First-principles data

A defect pair of nitrogen in an interstitial position and a substitutional carbon dopant in Si (silicon) (charge -1, Cs symmetry, local vibrational mode: the 3rd highest of 5) was studied in r2SCAN, where its squared amplitude of the normalized mass-weighted eigenvector on a Si atom 1.65 Å from the defect N equals 0.38, its squared amplitude of the normalized mass-weighted eigenvector on a Si atom 1.63 Å from the defect N equals 0.32, its proportion of the vibrational mode's kinetic energy localised on the carbon of the defect equals 0.13, its proportion of the vibrational mode's kinetic energy localised on the nitrogen of the defect equals 0.11 and its squared amplitude of the normalized mass-weighted eigenvector on a Si atom 1.94 Å from the defect C equals 0.03. Within r2SCAN, fluorine in an interstitial position in GaN (gallium nitride) (charge -1, C3v symmetry, local vibrational mode: the 4th highest of 4 found about its light atoms, in a phonon gap) (remark: further local modes may be missing) is found to have a proportion of the vibrational mode's kinetic energy localised on the fluorine of the defect of 0.50, a kinetic energy fraction of the mode localised on the largest contributor of the 3 Ga neighbours at 1.98 Å from the defect F of 0.09, a kinetic energy fraction of the mode localized on the 2nd largest contributor of the 3 Ga neighbors at 1.98 Å from the defect F of 0.09, a 3rd highest kinetic energy distribution (KED) fraction among the 3 gallium atoms 1.98 Å from the defect's fluorine of 0.09 and a polar angle θ of the displacement relative to c (defect F) of 0 deg. A defect pair of tin at the hafnium position and carbon at the oxygen position in m-hafnium oxide (charge +2, at a 3-fold site of O, C1 symmetry, local vibrational mode: the 3rd highest of 3) was studied in r2SCAN, where its proportion of the vibrational mode's kinetic energy localised on the carbon of the defect equals 0.61, its fraction of the mode's kinetic energy on one O atom 1.44 Å from the defect C atom equals 0.20, its fraction of the mode's kinetic energy on one O atom 1.39 Å from the defect C atom equals 0.07 and its fraction of the mode's kinetic energy on one O atom 1.45 Å from the defect C atom equals 0.04. Within r2SCAN, a defect pair of a native carbon interstitial and a native carbon interstitial in 4H-silicon carbide (4H polytype, charge +2, Cs symmetry, local vibrational mode: the 2nd highest of 4) is found to have a modal KE fraction on the other defect C of 0.38, an E_kin(atom)/E_kin(mode) for one C at 1.41 Å from the defect C of 0.30, an E_kin(atom)/E_kin(mode) for one C at 1.36 Å from the defect C of 0.22, a mode kinetic energy fraction on one of the two defect C atoms of 0.09 and a vibration angle from the c-axis for the other defect C atom of 51 deg. A defect pair of magnesium at the silicon position and boron at the silicon position in low quartz (silica) (charge 0, C1 symmetry, local vibrational mode: the 3rd highest of 4, in a phonon gap) was studied in r2SCAN (remark: may lie within the host's longitudinal optical band), where its fraction of the mode's kinetic energy on one O atom 1.38 Å from the defect B atom equals 0.26, its modal KE fraction (nearby Si, higher value of 2) equals 0.22, its proportion of the vibrational mode's kinetic energy localised on the boron of the defect equals 0.16, its proportion of the vibrational mode's kinetic energy carried by an O neighbour 1.36 Å away from the B of the defect (greater share of 2 such neighbours) equals 0.13, its fractional contribution of a nearby silicon atom to the kinetic energy of the mode (lesser of 2 such contributions) equals 0.13 and its fractional contribution to the mode's kinetic energy from the smaller contributor of 2 oxygen atoms 1.36 Å from the defect's boron equals 0.03. Within r2SCAN, C on O's site in alpha-Al2O3 in R-3c (charge -2, C1 symmetry, local vibrational mode: the 2nd highest of 2) (remark: may lie within the host's longitudinal optical band) is found to have a proportion of the vibrational mode's kinetic energy localised on the carbon of the defect of 0.68, a fraction of the mode's kinetic energy on one Al atom 1.89 Å from the defect C atom of 0.04, a fraction of the mode's kinetic energy on one Al atom 1.87 Å from the defect C atom of 0.02 and a polar angle θ of the displacement relative to c (defect C) of 83 deg. Oxygen in an interstitial position in C (carbon) in No. 227 (charge 0, C2 symmetry, local vibrational mode: the 2nd highest of 2 found about its light atoms, mostly of atoms other than the defect's O) was studied in r2SCAN, where its squared amplitude of the normalized mass-weighted eigenvector on a C atom 1.27 Å from the defect O equals 0.36, its squared amplitude of the normalized mass-weighted eigenvector on a C atom 1.26 Å from the defect O equals 0.35 and its proportion of the vibrational mode's kinetic energy localised on the oxygen of the defect equals 0.04. A defect pair of hydrogen in an interstitial position and carbon at the silicon position in beta-silicon nitride in No. 176 (charge -1, Cs symmetry, local vibrational mode: the 4th highest of 4 found about its light atoms, in a phonon gap) was studied in r2SCAN (remark: the defect has a further local mode, which wasn't calculated; may lie within the host's longitudinal optical band), where its fraction of the mode's kinetic energy on one N atom 1.48 Å from the defect C atom equals 0.22, its proportion of the vibrational mode's kinetic energy localised on the carbon of the defect equals 0.16, its modal KE fraction (nearby Si, higher value of 2) equals 0.12, its fractional contribution of a nearby silicon atom to the kinetic energy of the mode (lesser of 2 such contributions) equals 0.11, its fraction of the mode's kinetic energy on one N atom 1.54 Å from the defect C atom equals 0.05 and its fraction of the mode's kinetic energy on one N atom 1.55 Å from the defect C atom equals 0.05.